Computed values

vacuum-separated ZrO$_2$ (101) slab containing 4 cation planes and constructed from the non-centrosymmetric orthorhombic structure (space group Pca2_1), polar axis c, with 3 H2O taken up on each face and 1 × (H⁺ taken off on the positive face and H⁺ added on the negative face) per 37 Å² cell by HSE06 on r²SCAN+rVV10 geometries (remark: not checked against measurements; sensitive to the arrangement of H; the k-mesh can miss a band edge) -> electron affinity E$_{vac}$ − E$_C$ (bulk E$_C$, surface with positive bound polarization charge) 0.77 eV, χ (bulk CBM, P⁻ surface) 1.10 eV
a free-standing (100) film of 6 cation layers cut from non-polar orthorhombic (Pbcn) Hf0.5Zr0.5O2, indexed on a 4.9 × 5.7 × 5.2 Å cell, Hf and Zr in alternate planes, in-plane lattice relaxed, with areas as cut, bare by one-shot HSE06 on r²SCAN+rVV10 orbitals and geometries (remark: not checked against measurements; the k-mesh can miss a band edge) -> E$_{ea}$ relative to the bulk conduction-band edge (mean of both sides) 2.49 eV
a free-standing (011) film of 8 cation layers cut from monoclinic (P21/c) HfO2, with 1 × (O replaced by 2 F) on each face per 37 Å² cell by r²SCAN+rVV10 (remark: not checked against measurements; the k-mesh can miss a band edge) -> E$_{ea}$ relative to the bulk conduction-band edge (mean of both sides) 3.75 eV